Formula; Case; Theory; Remark; Gallium-71 quadrupolar coupling C_Q [MHz]; Asymmetry parameter of the nuclear quadrupole interaction
amorphous InGaZnO4 of low density (4.75 g/cm³); "Ga atom (bonded to 5 O; 2.62 Å from the defect) at an O vacancy (charge 0; the missing O was bonded to 3 In and 1 Ga; nearest metals In at 1.6 Å, In at 2.2 Å, In at 2.5 Å, Ga at 2.6 Å and Zn at 3.4 Å)"; r2SCAN meta-GGA; "such values missed their lab check; a learned potential made the glass"; -25.1; 0.60